{"formula": "Li2V2SeS5", "sg": "No. 1", "xc": "MACE-MPA-0 (machine-learned potential)", "Debye temperature from elastic constants [K]": 170.9}
{"formula": "MgScTiCSn", "sg": "No. 47", "xc": "HSE03", "Debye temperature from elastic constants [K]": 538.7}